Ti4Rh3Co (P4/mmm, no. 123), vanadium on the Ti site (13-fold site), 1 of 16 replaced | r2SCAN (remark: doubtful) | net spin magnetisation per cell 4.879 μ_B
Al2NP (Pmn21), neutral H interstitial, 32-atom cell | PBEsol (remark: doubtful: the moment doesn't fit the electron count, so bands are partly filled on this k-mesh) | net spin magnetisation per cell 0.555 μ_B | maximum atom-resolved spin moment 0.067 μ_B
TiN3Cl3 (P-1, no. 2), O on the Cl site (site 3 of 3), doped with 8.33% oxygen | MGGAC | net spin magnetisation per cell 1.001 μ_B | maximum atom-resolved spin moment 0.462 μ_B
BVO (Pnna, no. 52), W on the vanadium site, 1 of 8 replaced | r2SCAN+D3(BJ) | net spin magnetisation per cell 1 μ_B | maximum atom-resolved spin moment 0.402 μ_B
In2GaSe2S (P3m1, no. 156), neutral antisite S on the Ga sublattice (site 1 of 2), 36 atoms/cell | rVV10 (remark: doubtful: the moment doesn't fit the electron count, so bands are partly filled on this k-mesh) | net spin magnetisation per cell 0.875 μ_B | maximum atom-resolved spin moment 0.188 μ_B
antiperovskite Sr3SnO (Pm-3m), Se substituting for Sn, 1 in 8 | HSE06 | net spin magnetisation per cell 1.999 μ_B | maximum atom-resolved spin moment 0.025 μ_B
MgMn2P2O8F2 (P-1, no. 2), neutral missing Mn atom (site 1 of 2), 30 atoms/cell | PBEsol | net spin magnetisation per cell 3 μ_B | maximum atom-resolved spin moment 2.480 μ_B
K2H2AlOF5 (Cmcm, no. 63), Zn on the Al site, 1 of 4 replaced | MS-PBEl | net spin magnetisation per cell 1 μ_B | maximum atom-resolved spin moment 0.266 μ_B
Ta2VO6 (P-31m, no. 162), neutral H at an interstitial site, 27 atoms/cell | r2SCAN | net spin magnetisation per cell 8 μ_B | maximum atom-resolved spin moment 2.570 μ_B
Zr2TiGeO8 (I-4), neutral Zr interstitial, 24-atom cell | LDA | net spin magnetisation per cell 0.001 μ_B
BaCaMn2O5 (P4/mmm, no. 123), neutral missing Mn atom, 36 atoms/cell | HSEsol (remark: not the ground state) | net spin magnetisation per cell 25 μ_B | maximum atom-resolved spin moment 3.610 μ_B
CsLaPbF6 (P3, no. 143), neutral F self-interstitial, 27 atoms/cell | PBEsol | net spin magnetisation per cell 1 μ_B | maximum atom-resolved spin moment 0.203 μ_B